DFT results

[r²SCAN+rVV10] C12H40As2Mn3N8S8 (space group #2): layer thickness between outermost nuclei = 12.14 Å, layer spacing in the crystal = 10.32 Å, shortest contact between layers = 2.15 Å
[r²SCAN+rVV10] Ti3NbSe8 (space group #166): layer thickness between outermost nuclei = 3.13 Å, layer strain when freed = 0.0 %, layer spacing in the crystal = 6.32 Å, shortest contact between layers = 3.76 Å
[r²SCAN+rVV10] SrV2F12 (space group #115): layer thickness between outermost nuclei = 7.79 Å, layer strain when freed = 0.0 %, layer spacing in the crystal = 8.03 Å, shortest contact between layers = 2.90 Å
[r²SCAN+rVV10] PdGeO4 (space group #12): layer thickness between outermost nuclei = 1.96 Å, layer spacing in the crystal = 4.39 Å, shortest contact between layers = 2.97 Å
[r²SCAN+rVV10] C6H4KNO3 (space group #14): layer thickness between outermost nuclei = 12.01 Å, layer spacing in the crystal = 11.85 Å, shortest contact between layers = 2.23 Å
[r²SCAN+rVV10] In3SiF7 (space group Cm): layer thickness between outermost nuclei = 3.63 Å, layer spacing in the crystal = 6.14 Å, shortest contact between layers = 2.95 Å
[r²SCAN+rVV10] AgCu2Se2 (space group #164): layer thickness between outermost nuclei = 4.15 Å, layer spacing in the crystal = 7.26 Å, shortest contact between layers = 3.68 Å
[r²SCAN+rVV10] V2CSe2 (space group #164): layer thickness between outermost nuclei = 5.53 Å, layer strain when freed = 0.0 %, layer spacing in the crystal = 8.85 Å, shortest contact between layers = 3.77 Å
[r²SCAN+rVV10] GeAsSe (space group C2/m): layer thickness between outermost nuclei = 3.44 Å, layer spacing in the crystal = 5.74 Å, shortest contact between layers = 3.47 Å
[r²SCAN+rVV10] ZnS2O6Cl2 (space group #147): layer thickness between outermost nuclei = 7.23 Å, layer strain when freed = 0.2 %, layer spacing in the crystal = 9.57 Å, shortest contact between layers = 3.66 Å
[r²SCAN+rVV10] GaAl2Te3 (space group #12): layer thickness between outermost nuclei = 5.65 Å, layer spacing in the crystal = 7.83 Å, shortest contact between layers = 4.08 Å
[r²SCAN+rVV10] Sr2IrCu (space group #160): layer thickness between outermost nuclei = 3.80 Å, layer strain when freed = 0.8 %, layer spacing in the crystal = 7.80 Å, shortest contact between layers = 4.61 Å
[r²SCAN+rVV10] C9H10NO9Sm (space group P-1): layer thickness between outermost nuclei = 14.79 Å, layer spacing in the crystal = 9.79 Å, shortest contact between layers = 1.75 Å
[r²SCAN+rVV10] TbH2Br (space group #166): layer thickness between outermost nuclei = 7.09 Å, layer strain when freed = 0.0 %, layer spacing in the crystal = 10.28 Å, shortest contact between layers = 3.86 Å
[r²SCAN+rVV10] ordered Hf0.5Zr0.5S3 (space group #6): layer thickness between outermost nuclei = 5.89 Å, layer strain when freed = 0.0 %, layer spacing in the crystal = 8.93 Å, shortest contact between layers = 3.63 Å
[r²SCAN+rVV10] NbNi2TeSe2 (space group #11): layer thickness between outermost nuclei = 3.63 Å, layer spacing in the crystal = 6.62 Å, shortest contact between layers = 3.74 Å